Computed values

Q: What does DFT-HSE06 give for the Bi(Ta) defect in double perovskite Sr2AlTaO6 in Fm-3m (1 out of 4)?
A: The theoretical largest energy gap near the Fermi level is 3.874 eV and the theoretical gap between the highest occupied and lowest unoccupied levels is 3.874 eV.

Q: What does DFT-r2SCAN give for the (110) facet of intermetallic TaW2Mo in P4mm (6.7 Å thin film)?
A: The specific surface energy is 3.37 J/m².